B₅F₃O₇Sr [Cmc2₁, No. 36] by HSE06 → ε∞ 2.27, RI 1.51, optical anisotropy Δn 0.098, normal-incidence reflectivity from ε∞ 0.041, αe 12.5 Å³ per formula unit
Pt₂RbS₃ [R3̄m, No. 166] by r2SCAN → low-frequency dielectric constant 10.1
GaO₆ScZn₃ [R3m, No. 160], at 600 K by r2SCAN → median vg of heat-carrying phonons along the direction of lowest κ 2.5 km s⁻¹, median lifetime of heat-carrying phonons along the direction of lowest thermal conductivity 21 ps
CdS₂Zn [I4̄2d, No. 122], holes in the valence band by r²SCAN + spin-orbit coupling → absolute Seebeck coefficient S(T = 900 K) at doping level N = 1e+18 cm⁻³ 745 μV K⁻¹, absolute Seebeck coefficient S(T = 900 K) at doping level N = 1e+19 cm⁻³ 547 μV K⁻¹, absolute Seebeck coefficient S(T = 900 K) at doping level N = 1e+20 cm⁻³ 350 μV K⁻¹, absolute Seebeck coefficient S(T = 900 K) at doping level N = 1e+21 cm⁻³ 166 μV K⁻¹